DFT results

Q: What does DD-r²SCAN give for Al on Ge's site next to S on Ge's site in diamond-cubic Ge (Fd-3m) (in its lowest form at each charge)?
A: The lowest eigenvalue of the elastic dipole tensor in charge state 0 (positive for lattice expansion) is -1.9 eV, the intermediate eigenvalue of the elastic dipole tensor in charge state 0 (positive for lattice expansion) is 4.4 eV and the highest principal component of the elastic dipole tensor, P<sub>max</sub> (charge state 0, positive for expansion of the host) is 4.4 eV.

Q: What does r2SCAN give for the 12 O atoms (those within 4 Å of the defect) at an O vacancy (charge 0; the missing O was bonded to 3 In and 1 Ga; nearest metals In at 1.7 Å, Ga at 1.8 Å, In at 2.2 Å, In at 2.6 Å and Ga at 3.0 Å) in amorphous indium-gallium oxide (1:1 In:Ga) (remark: not checked against measurements; a learned potential made the glass)?
A: The average O 1s XPS binding-energy shift (initial-state approximation, referenced to the same atoms without the defect) is 0.05 eV.

Q: What does TASK give for a near-interface V_O–N defect in the SiO<sub>2</sub>/GaN(1-100) stack (0.7 Å into the amorphous SiO2 from interface 1) (remark: one site in one model; one charge is only metastable; the defect moves or rebonds away from this site; includes a wider rearrangement of the stack; the same calculation in HSE06 missed its lab check)?
A: The +2/+1 trap level above the GaN valence band edge is -0.37 eV and the +1/0 trap level above the GaN valence band edge is -1.00 eV.

Task: estimate the rev-vdW-DF2//r²SCAN+rVV10 result for the reaction AlCl3(g) → AlCl2* + Cl* (dissociative adsorption; AlCl2 goes to the In atom and Cl to the N atom) at two bonded surface atoms (bare In and bare N) on clean InN(11-20) (1.40 nm² cell) (remark: r2SCAN+rVV10 missed its lab check on barriers; a lower path may exist).
Answer: activation barrier relative to the adsorbed state 2.93 eV, E<sub>TS</sub> relative to separated reactants -0.48 eV and reverse activation barrier E<sub>a</sub>(rev) 0.32 eV

Q: What does LC-ωPBE-D3(BJ)/SMD//B3LYP-D4 give for the aqueous cleavage of the Si-N bond of SiF3-NHCH3 (a cluster model of SiCN) by F⁻ (3 further explicit waters, etchant at 1 mol/L, associative path) (remark: this method missed its lab check; in ωB97M-V/SMD it lies below a neighboring minimum, so is no barrier from that side)?
A: The G<sub>rel</sub>(TS2) at 25 °C (Si–O bond making, isolated reactants = 0) is 21.0 kJ/mol and the TS3 Gibbs energy vs. free reactants (3 H transfers, 25 °C) is 13.3 kJ/mol.

Q: What does ωB97M-V//ωB97X-D3(BJ) give for the gas-phase abstraction Nb(CH3)3Cl2 + OH → Nb(CH2)(CH3)2Cl2 + H2O?
A: The Eckart transmission coefficient for the highest-energy transition state at 100 °C is 1, the Eckart transmission coefficient for the highest-energy transition state at 200 °C is 1, the Eckart transmission coefficient for the highest-energy transition state at 300 °C is 1 and the Eckart transmission coefficient for the highest-energy transition state at 400 °C is 1.

Task: estimate the ωB97X-D3(BJ) result for the homogeneous gas-phase protolytic reaction between Ru(NH<sub>2</sub>)<sub>2</sub>F<sub>3</sub> and NH<sub>3</sub> producing Ru(NH<sub>2</sub>)<sub>3</sub>F<sub>2</sub> and HF.
Answer: ΔS‡(298 K, 1 bar) relative to separated reactants on the doublet surface -151.4 J/(mol K) and vibrational zero-point component of Δ‡H on the doublet PES referenced to the separated reactants -2.5 kJ/mol

Task: estimate the B3LYP-D4/C-PCM result for the intermediate in the aqueous oxidation of the Si-H bond of Si(SiH3)F2-H (a cluster model of silicon) by H2O2 with NH3 (3 further explicit waters, etchant at 1 mol/L, its parts already together, multistep oxidation; at this point: adduct).
Answer: distance between the central Si and the leaving H 1.482 angstrom, new Si–O bond length 1.799 angstrom and angle θ between the newly formed bond and the bond to the leaving group (LG) 92 deg

Task: estimate the r2SCAN result for an O atom (bonded to 4 In; 2.58 Å from the defect) at an O vacancy holding one H (charge +1; as H on metal; the missing O was bonded to 4 In; nearest metals In at 2.1 Å, In at 2.2 Å, In at 2.3 Å, In at 2.8 Å and In at 3.8 Å) in amorphous In-Ga-Zn oxide (In:Ga:Zn = 4:1:1) (remark: not checked against measurements; a learned potential made the glass; without the cell's charged background, about 0.2 eV higher per unit of positive charge; with the core hole its sign may differ).
Answer: initial-state O 1s core-level shift (CLS) from the mean O binding energy in the defect-free film 0.31 eV and initial-state O 1s core-level shift (CLS) from the same atom's binding energy in the pristine structure 0.32 eV

Task: estimate the HSE06 result for an antimony substitutional on zirconium (SbZr) in monoclinic ZrO<sub>2</sub> (P2<sub>1</sub>/c, no. 14) (net spin 1 μB at charge 0 and 0 μB at charge -1) (remark: one charge is never the lowest (negative U); the host also self-traps holes; such barriers missed their lab check, and real ones can be far lower).
Answer: classical hole capture barrier at charge -1 from the configuration coordinate diagram 0.84 eV and ΔE<sub>b</sub> for h⁺ capture (Marcus), initial charge state -1 0.59 eV

Task: estimate the PBEsol on HSE06 geometries result for a niobium substitutional on aluminum (NbAl) in α-Al<sub>2</sub>O<sub>3</sub> (R-3c, no. 167) (charge 0, spin 1, about C3 symmetry, nucleus: Al with 6 O at 1.84 to 1.98 Å, 3.57 Å from the atom with the most spin, mean of 3 alike).
Answer: net spin within the atom's Voronoi cell 0.004 electrons

Task: estimate the PBEsol ΔSCF on r²SCAN+rVV10 geometries result for a surface Hf atom (bonded to 6 O, and to N of the adsorbate; 1.8 Å below the adsorbate-free surface's top heavy atom) beside the adsorbed product of the step O-Sn(NMe2)3* + H2O → O-Sn(NMe2)2(OH)* + HNMe2 (earlier: Sn(NMe2)4 binds at O-H and loses NMe2 as HNMe2) on hydroxylated (-111) surface of monoclinic HfO<sub>2</sub> with 2.3 terminal and 2.3 bridging OH groups per nm² (coverage 0.76 per nm²) (remark: its lab check passed, but had no case like this; its calibration, in a metal, may not carry over; the product may have lower forms; less sure for a transition metal in a compound).
Answer: E<sub>B</sub>(Hf 4f7/2) (adsorbate-free surface E<sub>vac</sub> = 0, calibrated to one experimental line) 21.04 eV